When the aqueous oxidation of the Ge-Ge bond of GeH3-GeH3 (a cluster model of germanium) by H2O2 with F⁻ (3 additional explicit water molecules, 1 M preassociated etchant, single-step oxidation) is calculated with r²SCAN-D4/SMD//B3LYP-D4 (remark: this method missed its lab check), the G(reactant complex) − G(separated reactants) at 25 °C is 22.7 kJ/mol, the GTS − G_reactants (separated reactants) for making 2 Ge-O bonds, breaking Ge-Ge and O-O and transferring H, at 25 °C is 125.7 kJ/mol and the Gibbs free energy change from the separated reactants to the product complex at 25 °C is -318.4 kJ/mol.